{"compound": "amorphous indium gallium zinc oxide with an atomic ratio of In:Ga:Zn = 3:2:1", "system": "O atom (neighbours Ga at 1.86 Å (which has 4 O), In at 2.14 Å (5 O), In at 2.17 Å (5 O); 2.06 Å from the defect) at an O vacancy (charge +2; the missing O was bonded to 3 In; nearest metals In at 2.0 Å, In at 2.3 Å, In at 2.4 Å, Ga at 3.1 Å and Ga at 3.4 Å)", "method": "DFT (r2SCAN)", "remark": "not checked against measurements; a learned potential made the glass; without the cell's charged background, about 0.2 eV higher per unit of positive charge; with the core hole its sign may differ", "initial-state O 1s binding-energy shift (relative to its element's mean in the defect-free film) [eV]": 0.87, "initial-state O 1s binding-energy shift (relative to the same atom without the defect) [eV]": 0.85}
{"compound": "amorphous In-Ga oxide (In:Ga = 1:2)", "system": "O atom (bonded to 3 Ga; 2.55 Å from the defect) at an O vacancy holding one H (charge +1; as H on metal; the missing O was bonded to 1 In and 2 Ga; nearest metals Ga at 1.9 Å, In at 2.2 Å, Ga at 2.3 Å, Ga at 3.1 Å and Ga at 3.7 Å)", "method": "DFT (r2SCAN)", "remark": "not checked against measurements; a learned potential made the glass; without the cell's charged background, about 0.2 eV higher per unit of positive charge; with the core hole its sign may differ", "initial-state O 1s binding-energy shift (relative to its element's mean in the defect-free film) [eV]": 0.23, "initial-state O 1s binding-energy shift (relative to the same atom without the defect) [eV]": 0.18}
{"compound": "amorphous indium gallium zinc oxide with an atomic ratio of In:Ga:Zn = 2:3:1", "system": "O atom (bonded to 2 In and 1 Ga; 3.51 Å from the defect) at an O vacancy (charge +2; the missing O was bonded to 1 In, 1 Ga and 1 Zn; nearest metals Zn at 1.7 Å, Ga at 1.9 Å, In at 2.3 Å, Ga at 3.5 Å and Ga at 3.8 Å)", "method": "DFT (r2SCAN)", "remark": "not checked against measurements; a learned potential made the glass; without the cell's charged background, about 0.2 eV higher per unit of positive charge; with the core hole its sign may differ", "initial-state O 1s binding-energy shift (relative to its element's mean in the defect-free film) [eV]": -0.04, "initial-state O 1s binding-energy shift (relative to the same atom without the defect) [eV]": 0.32}
{"compound": "a-GaZnO (Ga:Zn = 1:1)", "system": "O atom (bonded to 1 Ga and 3 Zn; 3.12 Å from the defect) at an O vacancy holding one H (charge +1; as H on metal; the missing O was bonded to 1 Ga and 2 Zn; nearest metals Zn at 1.7 Å, Zn at 2.0 Å, Ga at 2.9 Å, Ga at 3.0 Å and Ga at 3.4 Å)", "method": "DFT (r2SCAN)", "remark": "not checked against measurements; a learned potential made the glass; without the cell's charged background, about 0.2 eV higher per unit of positive charge; with the core hole its sign may differ", "initial-state O 1s binding-energy shift (relative to its element's mean in the defect-free film) [eV]": -0.22, "initial-state O 1s binding-energy shift (relative to the same atom without the defect) [eV]": -0.04}
{"compound": "a-GaZnO (Ga:Zn = 2:1)", "system": "O atom (neighbours Ga at 1.92 Å (which has 4 O), Zn at 1.95 Å (3 O), Zn at 2.00 Å (4 O), Ga at 2.12 Å (5 O); 2.38 Å from the defect) at an O vacancy holding two H (charge 0; as two H on metals; the missing O was bonded to 2 Ga and 1 Zn; nearest metals Ga at 2.0 Å, Zn at 2.0 Å, Ga at 2.3 Å, Ga at 3.2 Å and Ga at 3.2 Å)", "method": "DFT (r2SCAN)", "remark": "not checked against measurements; a learned potential made the glass; with the core hole its sign may differ", "initial-state O 1s binding-energy shift (relative to its element's mean in the defect-free film) [eV]": 0.67, "initial-state O 1s binding-energy shift (relative to the same atom without the defect) [eV]": 1.64}
{"compound": "amorphous Ga-Zn oxide (Ga:Zn = 1:5)", "system": "O atom (bonded to 4 Zn; 3.73 Å from the defect) at an O vacancy holding one H (charge +1; as H on metal; the missing O was bonded to 4 Zn; nearest metals Zn at 1.8 Å, Zn at 1.9 Å, Zn at 2.6 Å, Zn at 2.7 Å and Zn at 3.1 Å)", "method": "DFT (r2SCAN)", "remark": "not checked against measurements; a learned potential made the glass; without the cell's charged background, about 0.2 eV higher per unit of positive charge; with the core hole its sign may differ", "initial-state O 1s binding-energy shift (relative to its element's mean in the defect-free film) [eV]": -0.77, "initial-state O 1s binding-energy shift (relative to the same atom without the defect) [eV]": -0.21}
{"compound": "a-InGaO (In:Ga = 1:1)", "system": "O atom (bonded to 1 In and 2 Ga; 3.45 Å from the defect) at an O vacancy holding one H (charge +1; as H on metal; the missing O was bonded to 1 In and 2 Ga; nearest metals Ga at 1.6 Å, In at 2.1 Å, Ga at 2.1 Å, In at 3.5 Å and Ga at 3.7 Å)", "method": "DFT (r2SCAN)", "remark": "not checked against measurements; a learned potential made the glass; without the cell's charged background, about 0.2 eV higher per unit of positive charge; with the core hole its sign may differ", "initial-state O 1s binding-energy shift (relative to its element's mean in the defect-free film) [eV]": 0.33, "initial-state O 1s binding-energy shift (relative to the same atom without the defect) [eV]": 0.03}
{"compound": "amorphous In-Ga oxide (In:Ga = 1:5)", "system": "O atom (bonded to 2 Ga; 1.42 Å from the defect) at interstitial H (charge +1; as a hydroxyl; nearest metals Ga at 2.3 Å, Ga at 2.5 Å, In at 2.5 Å, Ga at 2.6 Å and Ga at 3.0 Å)", "method": "DFT (r2SCAN)", "remark": "not checked against measurements; a learned potential made the glass; without the cell's charged background, about 0.2 eV higher per unit of positive charge; with the core hole its sign may differ", "initial-state O 1s binding-energy shift (relative to its element's mean in the defect-free film) [eV]": -0.79, "initial-state O 1s binding-energy shift (relative to the same atom without the defect) [eV]": 0.70}